Calculated properties

Q: What does r2SCAN + T-matrix and Boltzmann transport give for Er on In's site in ZnInGaO4 in R3m (ordered model, neutral, 1e20 defects/cm³) (remark: this method missed its lab check; the real, disordered material conducts heat much less well)?
A: The average inverse phonon lifetime due to defects at 2 THz is 45 ns⁻¹.

Task: estimate the PBEsol (partly with r2SCAN force constants) + T-matrix and Boltzmann transport result for Rh on Ga's site in beta-Ga2O3 in C2/m (octahedral Ga site, neutral, 1e20 defects/cm³) (remark: the same calculation in r2SCAN missed its lab check; the longest shear waves are probably too slow).
Answer: average inverse phonon lifetime due to defects at 1 THz 0.12 ns⁻¹

Task: estimate the r2SCAN + T-matrix and Boltzmann transport result for As(O) in rutile tin dioxide (charge state +3, off-site As (interstitial–vacancy-like), free-carrier scattering neglected, defect concentration 1×10²⁰ cm⁻³) (remark: this method missed its lab check on dopants that give free carriers; the defect's scattering is probably a little low).
Answer: average inverse phonon lifetime due to defects at 1.5 THz 22 ns⁻¹, average inverse phonon lifetime due to defects at 2 THz 160 ns⁻¹, average inverse phonon lifetime due to defects at 3 THz 200 ns⁻¹, average inverse phonon lifetime due to defects at 4 THz 160 ns⁻¹, average inverse phonon lifetime due to defects at 6 THz 180 ns⁻¹ and average inverse phonon lifetime due to defects at 8 THz 180 ns⁻¹

Q: What does HSE06 (partly with r2SCAN force constants) + T-matrix and Boltzmann transport give for Ir(In) in cubic indium oxide (In site with S6 point symmetry, q = +1, N_unpaired = 1, no scattering by free carriers, 1×10²⁰ defects per cm³) (remark: the same calculation in r2SCAN missed its lab check on dopants that give free carriers; the defect's scattering is probably a little low; leaves out scattering by the defect's spin or reorientation)?
A: The average inverse phonon lifetime due to defects at 0.5 THz is 0.015 ns⁻¹, the average inverse phonon lifetime due to defects at 1 THz is 0.22 ns⁻¹, the average inverse phonon lifetime due to defects at 1.5 THz is 1.1 ns⁻¹, the average inverse phonon lifetime due to defects at 2 THz is 3.6 ns⁻¹, the average inverse phonon lifetime due to defects at 3 THz is 15 ns⁻¹ and the average inverse phonon lifetime due to defects at 4 THz is 33 ns⁻¹.

Task: estimate the r2SCAN + T-matrix and Boltzmann transport result for silicon-site vanadium in beta-silicon nitride (+1 charge state, 1 × 10²⁰ defects per cm³, excluding phonon scattering by free carriers) (remark: this method missed its lab check on dopants that give free carriers; the defect's scattering is probably a little low; this method makes the pure crystal's conductivity far too high).
Answer: average inverse phonon lifetime due to defects at 2 THz 0.43 ns⁻¹, average inverse phonon lifetime due to defects at 3 THz 4.8 ns⁻¹, average inverse phonon lifetime due to defects at 4 THz 9.9 ns⁻¹, average inverse phonon lifetime due to defects at 6 THz 92 ns⁻¹, average inverse phonon lifetime due to defects at 8 THz 94 ns⁻¹ and average inverse phonon lifetime due to defects at 12 THz 76 ns⁻¹

Task: estimate the r2SCAN + T-matrix and Boltzmann transport result for C(Zn) in zinc-blende ZnSe (neutral, defect concentration 1 × 10²⁰ cm⁻³) (remark: this method missed its lab check).
Answer: average inverse phonon lifetime due to defects at 0.5 THz 0.57 ns⁻¹, average inverse phonon lifetime due to defects at 1 THz 20 ns⁻¹, average inverse phonon lifetime due to defects at 1.5 THz 100 ns⁻¹, average inverse phonon lifetime due to defects at 2 THz 43 ns⁻¹ and average inverse phonon lifetime due to defects at 3 THz 53 ns⁻¹

Q: What does r2SCAN + T-matrix and Boltzmann transport give for Ta(i) in zinc-blende gallium arsenide (charge state +2, 3 unpaired electrons, free-carrier scattering neglected, defect concentration 1 × 10²⁰ cm⁻³) (remark: this method missed its lab check on dopants that give free carriers; the defect's scattering is probably a little low; leaves out scattering by the defect's spin or reorientation)?
A: The average inverse phonon lifetime due to defects at 0.5 THz is 0.096 ns⁻¹, the average inverse phonon lifetime due to defects at 1 THz is 2.2 ns⁻¹, the average inverse phonon lifetime due to defects at 1.5 THz is 19 ns⁻¹, the average inverse phonon lifetime due to defects at 2 THz is 83 ns⁻¹, the average inverse phonon lifetime due to defects at 3 THz is 110 ns⁻¹ and the average inverse phonon lifetime due to defects at 4 THz is 25 ns⁻¹.

Task: estimate the r2SCAN + T-matrix and Boltzmann transport result for Cu(Zn) in wurtzite zinc oxide in P63mc, no. 186 (charge state +1, 2 unpaired electrons, free-carrier scattering neglected, defect concentration 1 × 10²⁰ cm⁻³) (remark: this method missed its lab check on dopants that give free carriers; the defect's scattering is probably a little low; leaves out scattering by the defect's spin or reorientation; the change in the bonds probably reaches beyond the atoms calculated; sensitive to a small gap between the defect's levels).
Answer: average inverse phonon lifetime due to defects at 1.5 THz 3.0 ns⁻¹, average inverse phonon lifetime due to defects at 2 THz 11 ns⁻¹, average inverse phonon lifetime due to defects at 3 THz 26 ns⁻¹ and average inverse phonon lifetime due to defects at 4 THz 20 ns⁻¹

Q: What does HSE06 (partly with r2SCAN force constants) + T-matrix and Boltzmann transport give for interstitial P in cubic BAs in F-43m (charge +1, no free-carrier scattering, 1e20 defects/cm³) (remark: the same calculation in r2SCAN missed its lab check on dopants that give free carriers; from a small supercell, whose images affect the defect strongly)?
A: The average inverse phonon lifetime due to defects at 1.5 THz is 38 ns⁻¹, the average inverse phonon lifetime due to defects at 2 THz is 350 ns⁻¹, the average inverse phonon lifetime due to defects at 3 THz is 51 ns⁻¹, the average inverse phonon lifetime due to defects at 4 THz is 91 ns⁻¹, the average inverse phonon lifetime due to defects at 6 THz is 85 ns⁻¹ and the average inverse phonon lifetime due to defects at 8 THz is 76 ns⁻¹.

Q: What does r2SCAN + T-matrix and Boltzmann transport give for Nb on Si's site in 4H-SiC in P63mc (4H polytype, quasi-cubic (k) Si site, charge -1, 2 unpaired electrons, no free-carrier scattering, 1e20 defects/cm³) (remark: this method missed its lab check on dopants that give free carriers; the defect's scattering is probably a little low; leaves out scattering by the defect's spin or reorientation; rough, as its electronic state depends on the k-points)?
A: The average inverse phonon lifetime due to defects at 2 THz is 1.0 ns⁻¹, the average inverse phonon lifetime due to defects at 3 THz is 21 ns⁻¹, the average inverse phonon lifetime due to defects at 4 THz is 220 ns⁻¹, the average inverse phonon lifetime due to defects at 6 THz is 120 ns⁻¹, the average inverse phonon lifetime due to defects at 8 THz is 87 ns⁻¹ and the average inverse phonon lifetime due to defects at 12 THz is 89 ns⁻¹.

Q: What does HSE06 (partly with r2SCAN force constants) + T-matrix and Boltzmann transport give for S(Ge) in diamond-cubic germanium (+2 charge state, 1 × 10²⁰ defects per cm³, excluding phonon scattering by free carriers) (remark: the same calculation in r2SCAN missed its lab check on dopants that give free carriers; from a small supercell, whose images affect the defect strongly)?
A: The average inverse phonon lifetime due to defects at 0.5 THz is 0.023 ns⁻¹, the average inverse phonon lifetime due to defects at 1 THz is 0.37 ns⁻¹, the average inverse phonon lifetime due to defects at 1.5 THz is 2.0 ns⁻¹, the average inverse phonon lifetime due to defects at 2 THz is 15 ns⁻¹, the average inverse phonon lifetime due to defects at 3 THz is 36 ns⁻¹ and the average inverse phonon lifetime due to defects at 4 THz is 18 ns⁻¹.

Q: What does r2SCAN + T-matrix and Boltzmann transport give for W(Ga) in wurtzite gallium nitride (charge state +1, 2 unpaired electrons, free-carrier scattering neglected, defect concentration 1 × 10²⁰ cm⁻³) (remark: this method missed its lab check on dopants that give free carriers; the defect's scattering is probably a little low; leaves out scattering by the defect's spin or reorientation)?
A: The average inverse phonon lifetime due to defects at 1 THz is 0.24 ns⁻¹, the average inverse phonon lifetime due to defects at 1.5 THz is 1.9 ns⁻¹, the average inverse phonon lifetime due to defects at 2 THz is 16 ns⁻¹, the average inverse phonon lifetime due to defects at 3 THz is 160 ns⁻¹, the average inverse phonon lifetime due to defects at 4 THz is 58 ns⁻¹ and the average inverse phonon lifetime due to defects at 6 THz is 42 ns⁻¹.

Task: estimate the HSE06 (partly with r2SCAN force constants) + T-matrix and Boltzmann transport result for Ti(i) in w-aluminum nitride (charge state +2, 2 unpaired electrons, free-carrier scattering neglected, defect concentration 1 × 10²⁰ cm⁻³) (remark: the same calculation in r2SCAN missed its lab check on dopants that give free carriers; the defect's scattering is probably a little low; leaves out scattering by the defect's spin or reorientation).
Answer: average inverse phonon lifetime due to defects at 2 THz 0.86 ns⁻¹, average inverse phonon lifetime due to defects at 3 THz 7.0 ns⁻¹, average inverse phonon lifetime due to defects at 4 THz 82 ns⁻¹, average inverse phonon lifetime due to defects at 6 THz 84 ns⁻¹, average inverse phonon lifetime due to defects at 8 THz 170 ns⁻¹ and average inverse phonon lifetime due to defects at 12 THz 220 ns⁻¹